We ran LAK on r2SCAN geometries on a Zn atom (bonded to 4 O at 1.85 to 2.05 Å) in amorphous oxide of In and Zn in the atomic ratio 1:1 (quenched sample no. 6, free of defects) (remark: such values missed their lab check; a learned potential made the glass) and found that its quadrupole coupling C_Q of ⁶⁷Zn is -26.5 MHz. When the gas-phase dissociation BMe3(NHMe2) → BMe3 + HNMe2 is calculated with r2SCAN-D4//ωB97X-D3(BJ) (remark: not checked against measurements), the bond dissociation energy at 0 K is 0.71 eV. We ran rev-vdW-DF2 on Cl loss from MoCl4* to give MoCl3* and Cl* on the Si-terminated (112) facet of tetragonal-phase MoSi2 already carrying 5.6 I adatoms per nm² (simulation cell of 1.24 nm² in the surface plane) (remark: this method missed its lab check on clean surfaces' barriers; the surface itself rearranges; the layer rearranges into a higher form than its reference, and a lower one may exist; the barrier may be too high, as the path starts above the reactants' lowest state; the saddle has no imaginary mode on a rigid slab; the search may have missed a lower arrangement of the layer) and found that its activation barrier from the adsorbed reactant is 0.68 eV. We ran HISS on a Ge vacancy with added H near the interface of pseudomorphic Si0.5Ge0.5 on Si(001) (at a depth of 3.5 Å in the Si0.5Ge0.5 from interface 1) (remark: one site in one model; shallow levels aren't counted) and found that its stable charge with the Fermi level at the VBM of Si0.5Ge0.5 is 0.00 e and its stable charge with the Fermi level at the CBM of Si0.5Ge0.5 is -2 e. We ran harmonic transition-state theory on optB88-vdW//rev-vdW-DF2 on the reaction Al(dmap)* → Al* + dmap* on Al-terminated NiAl(100) (dmap: 1-dimethylamino-2-propoxide) (remark: the same calculation in rev-vdW-DF2 missed its lab check on barriers; DFT didn't follow the whole path) and found that its log10 of the forward rate constant in s⁻¹ (200 °C) is 3.1, its log10 of the forward rate constant in s⁻¹ (300 °C) is 4.8, its log10 of the forward rate constant in s⁻¹ (400 °C) is 6.0 and its log10 of the backward rate constant in s⁻¹ (300 °C, per site at unit coverages) is 2.1. We ran r2SCAN+rVV10//rev-vdW-DF2 on adsorbed COOH → adsorbed CO2 + adsorbed H on θ-CuAl2(101) with Al/Cu termination (remark: the same calculation in rev-vdW-DF2 missed its lab check) and found that its activation barrier from the adsorbed reactant is 1.04 eV. When SiH2(NEt2)2 adsorbed on bare β-Si3N4(0001) (coverage 0.67 × 10¹⁴ cm⁻², molecular state) is calculated with r2SCAN+rVV10 (remark: not checked against measurements; partly dissociated, with a bond stretched by over 18%; the surface is metastable, as it has a lower form; at best metastable, as a reacted form is lower in r2SCAN+rVV10), the adsorption energy (negative if bound) is -4.69 eV. We ran harmonic transition-state theory on RPBE//rev-vdW-DF2 on the reaction CH3OH* → CH2OH* + H* on Ru(0001) precovered with 1.3 dmbd per nm² (1.59 nm² cell, dmbd: 2,3-dimethylbutadiene) and found that its log10 of the forward rate constant in s⁻¹ (200 °C) is 3.5, its log10 of the forward rate constant in s⁻¹ (300 °C) is 5.0, its log10 of the forward rate constant in s⁻¹ (400 °C) is 6.1 and its log10 of the backward rate constant in s⁻¹ (300 °C, per site at unit coverages) is 5.6. When *CH2CHCH2 + *O → *CH2CHCH + *OH on Ir(100) is calculated with harmonic transition-state theory on optB88-vdW//rev-vdW-DF2 (remark: the same calculation in rev-vdW-DF2 missed its lab check on barriers), the log10 of the forward rate constant in s⁻¹ (200 °C, per site at unit coverages) is 4.0, the log10 of the forward rate constant in s⁻¹ (300 °C, per site at unit coverages) is 5.5, the log10 of the forward rate constant in s⁻¹ (400 °C, per site at unit coverages) is 6.6 and the log10 of the backward rate constant in s⁻¹ (300 °C, per site at unit coverages) is 3.0. We ran DFT-PBEsol on vacancy-mediated diffusion of substitutional Mg paired with a vacancy on the Ru sublattice along the Σ3 (111)[1-10] symmetric tilt boundary of CsCl-type RuAl (remark: not checked against measurements) and found that its segregation energy from the same defect in bulk RuAl (negative if bound) is -1.35 eV. When a wurtzite Al0.67Sc0.33N(0001) film sandwiched between two Pt(111) electrodes under short-circuit boundary conditions (8 cation planes thick, ordered alloy with zigzag chains of the rarer cation, fcc Pt strained to fit the film, abrupt single-domain model, polarized from bottom to top, with one added H atom in the layer of cation plane 5 from the bottom, one per 55 Å², neutral cell) is calculated with r2SCAN+rVV10 (remark: not checked against measurements), the distance from the added H to the nearest Sc (after relaxation) is 2.19 Å, the distance from the added H to the nearest N (after relaxation) is 1.03 Å and the distance from the added H to the nearest Al (after relaxation) is 2.09 Å. We ran LAK on r2SCAN geometries on a Ga atom (bonded to 3 O and 1 H; to 4 O without the defect; 1.74 Å from the defect) at an O vacancy holding one H (charge +1; as H on metal; the missing O was bonded to 3 Ga; nearest metals Ga at 1.8 Å, Ga at 1.8 Å, Ga at 3.3 Å, Ga at 3.4 Å and Ga at 3.4 Å) in amorphous In-Ga-Zn oxide (In:Ga:Zn = 1:3:2) (remark: such values missed their lab check; a learned potential made the glass) and found that its quadrupole coupling C_Q of ⁷¹Ga is 24.2 MHz.